formula & symmetry & system & theory & remark & result & measured \\
\hline
tungsten trioxide & Pbca & - & DFT-PBE & - & calculated energy gap 1.36 eV & WO3 (monoclinic, P21/c): band gap = 2.8 eV \\
rock-salt ZrN & Fm-3m & - & DFT-PBEsol & - & unit cell dimension a 4.554 Å; ρ_calc 7.399 g cm⁻³; average nearest-neighbour interatomic distance 2.277 Å & a = 4.567 Å (NaCl type), density = 7.32 g/cm³ (theoretical density) \\
Al2AgCu & P-6m2 & - & DFT-PBE & - & ΔH_f -0.07 eV/atom & - \\
Hf9Nb & P-6m2 & pressurized to 10 GPa & DFT-PBEsol & - & average volume per atom 19.7 Å3/atom & - \\
Sb2SeTe2 & - & sheet, +3% uniaxial strain along a shortest lattice vector & PBE+D3(BJ) & - & directional harmonic mean hole mass ⟨1/m_h*⟩⁻¹ 0.400 m0 & - \\
HfZr2TiO8 & I-42m & +1.5% [100] uniaxial strain & DFT-r2SCAN & - & effective mass of electrons 2.90 m0 & - \\
ScGa2AlS6 & R3 & - & DFT-PBEsol & - & compression modulus 92 GPa & - \\
chalcopyrite cadmium tin arsenide & - & - & DFT (LDA) & - & single-crystal elastic constant C44 36.37 GPa; isotropic Poisson ratio (VRH) 0.301; speed of sound (longitudinal, polycrystalline) 4.037 km s⁻¹; speed of sound (shear waves, polycrystal) 2.155 km s⁻¹; Debye temperature from elastic constants 238.5 K & transverse speed of sound = 2.06 km/s, Debye temperature = 234 K (chalcopyrite, calorimetric, 0 K value, low-temperature specific heat) \\
Fe2SnSi & P-6m2 & - & DFT (LDA) & doubtful: it includes the strain energy of another functional's geometry & ΔH_f -0.26 eV/atom & - \\
YInN2 & R-3m & - & PET-OMAD-S+D3(BJ) (machine-learned potential) & - & Voigt–Reuss–Hill shear modulus 93.79 GPa; aggregate Young's modulus Y (VRH) 238.0 GPa; single-crystal elastic constant C11 329.0 GPa; single-crystal elastic constant C12 114.6 GPa; single-crystal elastic constant C13 94.59 GPa; single-crystal elastic constant C33 285.7 GPa & - \\
HgMgS2 & P3m1 & - & DFT-PBEsol & without LO-TO splitting & highest-frequency Γ mode without LO–TO splitting 329 1/cm & - \\
WMoCo6 & P-6m2 & +1% [11-20] uniaxial strain & MACE-MPA-0 (machine-learned potential) & - & average volume per atom 11.6 Å3/atom & - \\
Al2AsP & P-4m2 & - & DFT-r2SCAN & - & compression modulus 83 GPa & - \\
Ge3S2Se & Immm & - & DFT-PBEsol & without LO-TO splitting & highest-frequency Γ mode without LO–TO splitting 212 1/cm & - \\
Al4As3Sb & Cm & biaxial ε_∥ = +3%, (010) plane & DFT (LDA) & - & directional harmonic mean hole mass ⟨1/m_h*⟩⁻¹ 0.205 m0; strain energy per atom 18.73 meV per atom; direction-averaged in-plane stress σ_ip (positive for tension) 4.082 GPa & - \\
TiNbNi2Si4 & P2/m & - & DFT-PBE & - & avg. NN distance at the Nb site (12 neighbors) 2.754 Å & - \\
LuB3O6 & C2 & - & DFT-PBE & - & compression modulus 72 GPa & - \\
ZnSc2GeO6 & P-6m2 & - & MACE-MPA-0 (machine-learned potential) & - & lowest zone-center optical phonon frequency (negative if imaginary) -42.99 1/cm & - \\
MgCdPb2O4 & I4mm & - & r2SCAN+rVV10 & - & unit cell dimension a 5.760 Å; lattice parameter c 25.34 Å; ρ_calc 7.288 g cm⁻³; average nearest-neighbour interatomic distance 2.175 Å; minimum first-shell distance around Pb 2.332 Å; longest Pb–neighbour distance in the first coordination sphere 2.347 Å & - \\
Mo2S3Te & Imm2 & +2.25% biaxial (010) strain at constant perpendicular cell length & DFT (LDA) & - & calculated energy gap 0.19 eV & - \\
CuFe5Se6 & P-3m1 & -2% [11-20] uniaxial strain & DFT-PBEsol & - & magnetic moment 0.58 Bohr magnetons per atom & - \\
TaNb3N4 & Imm2 & - & DFT-PBEsol & - & density of states N(E) averaged over approximately E_F ± 0.2 eV 0.097 states/eV per atom & - \\
TiTa4NbC6 & Cm & -3% [010] uniaxial strain & PET-OMAD-S (machine-learned potential) & - & strain energy per atom 11.69 meV per atom; uniaxial stress (tension positive) -11.78 GPa & - \\
PbSi4Ge5 & I-4m2 & - & PET-OMAD-S (machine-learned potential) & - & single-crystal elastic constant C44 18.21 GPa; isotropic Poisson ratio (VRH) 0.340; speed of sound (longitudinal, polycrystalline) 4.486 km s⁻¹; speed of sound (shear waves, polycrystal) 2.211 km s⁻¹; Debye temperature from elastic constants 259.9 K & - \\
TaNbP2 & P3m1 & - & SCAN & doubtful & density of states N(E) averaged over approximately E_F ± 0.2 eV 0.414 states/eV per atom & - \\
ZrHfO4 & P-4m2 & pressurized to 12 GPa & DFT-PBE & without LO-TO splitting & highest-frequency Γ mode without LO–TO splitting 683 1/cm & - \\
CdFeTe3O8 & C2 & - & PBE+U & - & largest atomic spin magnetic moment 3.750 μ_B & - \\
CdZnTe2 & R3m & - & PET-MAD-S 1.6 (machine-learned potential) & without LO-TO splitting & highest-frequency Γ mode without LO–TO splitting 175 1/cm & - \\
Ta4Ti2C3N3 & P-62m & - & DFT-r2SCAN & - & density of states N(E) averaged over approximately E_F ± 0.4 eV 0.668 states/eV per atom & - \\
Hf2Ti3N5 & Immm & biaxial ε_∥ = +1.5%, (010) plane & DFT-PBEsol & - & unit cell dimension a 3.113 Å; lattice constant b 4.326 Å; lattice parameter c 15.53 Å; ρ_calc 9.064 g cm⁻³; average nearest-neighbour interatomic distance 2.150 Å; minimum first-shell distance around Hf 2.163 Å & - \\
Nb2CS2 & - & nanosheet & DFT (LDA) & - & unit cell dimension a 3.225 Å; average nearest-neighbour interatomic distance 2.313 Å; out-of-plane distance between the outermost atoms 5.621 Å; minimum first-shell distance around S 2.474 Å; longest S–neighbour distance in the first coordination sphere 2.474 Å & - \\
BaGa2H2 & P-3m1 & -1.5% [0001] uniaxial strain & DFT-r2SCAN & - & lowest zone-center optical phonon frequency (negative if imaginary) 101.5 1/cm & - \\